First-principles data

Within rev-vdW-DF2, the reaction Mo(C6H6)2* + O* → Mo(cyclo[CCHCHCHCHCH])(C6H6)* + OH* on Mo(110) precovered with 4.6 O per nm² (1.75 nm² of surface per periodic cell) (remark: this method missed its lab check on clean surfaces' barriers) is found to have an activation barrier from the separately adsorbed reactants of 1.53 eV.
Within HSE, a substitutional copper impurity in diamond cubic Si (overall spin moment 0 μB when the defect charge is -1, 1 μB when it is -2) (remark: the spin is unsure; such values missed their lab check) is found to have an emission width at 0 K (hole capture at charge -2) of 0.11 eV.
Si-doped monoclinic HfO2 (P21/c) with 6.25% of cation sites substituted (fully relaxed Hf30Si2O64 supercell, one special quasi-random structure) was studied in r2SCAN+rVV10 (remark: not checked against measurements), where its energy relative to the polar Pca21 phase equals -41.4 meV per formula unit.
Within r2SCAN+rVV10//rev-vdW-DF2, the reaction CH3CH* → CH2CH* + H* on Si-terminated C54-TiSi2(111) (remark: the same calculation in rev-vdW-DF2 missed its lab check) is found to have an activation barrier from the adsorbed reactant of 0.61 eV.
Within r2SCAN ΔSCF on r2SCAN+rVV10 geometries, an N atom (in a molecule with no bond to the surface; bonded to C and N) of intact adsorbed 1,2,4-triazole on amorphous SiO2 bearing 4.1 silicon-bound CH3 groups per square nanometer (θ = 0.69 nm⁻²) (remark: not checked against measurements; one small patch, and a learned potential made the glass) is found to have a core-level N 1s binding-energy shift (relative to N bonded to C and N in gaseous triazole) of -1.71 eV, an initial-state part of the N 1s shift (relative to N bonded to C and N in gaseous triazole) of -0.52 eV and a final-state (screening) part of the N 1s shift (relative to N bonded to C and N in gaseous triazole) of -1.19 eV.
Within ωB97M-V/SMD//B3LYP-D4, the reaction of F⁻ with the SiGe oxide cluster model Ge(OH)3-OSiH3 that breaks the Ge–O bond in aqueous solution (plus 3 explicit H2O, etchant conc. 1 M, proceeding associatively) (remark: this method missed its lab check) is found to have a gas-phase electronic part of the Gibbs energy barrier at 25 °C of -121.1 kJ/mol, a continuum solvation part of the Gibbs energy barrier at 25 °C of 97.3 kJ/mol, a zero-point part of the Gibbs energy barrier at 25 °C of 13.3 kJ/mol, a thermal enthalpy part of the Gibbs energy barrier at 25 °C of -6.2 kJ/mol and an entropic (-TΔS) part of the Gibbs energy barrier at 25 °C of 70.9 kJ/mol.
the gas-phase reaction SiCl3(OAc) → SiCl3 + OAc was studied in a collision-limit estimate on PBE0-D3(BJ) (remark: not checked against measurements), where its log10 of an upper bound on the high-pressure rate constant in s⁻¹ (200 °C) equals -30.0, its log10 of an upper bound on the high-pressure rate constant in s⁻¹ (300 °C) equals -21.3 and its log10 of an upper bound on the high-pressure rate constant in s⁻¹ (400 °C) equals -15.2.
an isolated slab of 7 cation layers cleaved from bulk α-Ga2O3 (corundum, R-3c) along the (11-20) plane (Miller indices referred to a 5.0 × 5.0 × 13.4 Å cell, clean surface) was studied in one-shot HSE06 on r2SCAN+rVV10 orbitals and geometries (remark: not checked against measurements; the k-mesh can miss a band edge), where its electron affinity (from the bulk band edge, mean of both faces) equals 4.56 eV.
Within scalar-relativistic MP2, an isolated system of one neutral krypton atom and one neutral lead atom (lowest electronic state found, relative to the separated-atom limit) (remark: not checked against measurements; lacks spin-orbit coupling, which matters here) is found to have an interaction energy (1.8 Å apart) of 13.50 eV, an interaction energy (2 Å apart) of 6.618 eV, an interaction energy (2.2 Å apart) of 3.167 eV, an interaction energy (2.4 Å apart) of 1.436 eV, an interaction energy (2.6 Å apart) of 0.584 eV and an interaction energy (2.8 Å apart) of 0.181 eV.
the dissociative attachment of a free electron to HfCl3I (gas phase, products HfCl2I⁻ and Cl) was studied in B2GP-PLYP-D3(BJ)//ωB97X-D3(BJ) (remark: not checked against measurements), where its thermochemical threshold energy at 0 K equals 3.91 eV.
Within r2SCAN+rVV10, antipolar orthorhombic (Pbca) ZrO2 with Al on 12.5% of the cation sites, Si on 6.25% of the cation sites and compensating vacancies on 3.12% of the O sites (stress-free, one quasi-random Zr26Al4Si2O62 cell) is found to have a volume per cation site of 32.44 Å³.
Within rev-vdW-DF2//r2SCAN+rVV10, the reaction [C4H10N]H* + Ru(EtCp)2 → [C4H10N]Ru(EtCp)* + EtCpH (Ru(EtCp)2 = bis(ethylcyclopentadienyl)ruthenium) at a full inhibitor layer of butylamine (bound by BuNH2 → C4H11N*; 1.7 per nm²), less one molecule per cell, on a-Si3N4 with an areal density of 4.3 per nm² for NH2 and 4.3 per nm² for NH (cell footprint 1.16 nm²) (remark: not checked against measurements; from a constrained structure, not a true saddle; its edge-sharing tetrahedra may be unusually reactive; one patch of a glass that a learned potential made; the slab has a lower form) is found to have a transition-state energy (relative to the separated reactants) of 3.87 eV and an activation barrier (from the adsorbed state) of 4.80 eV.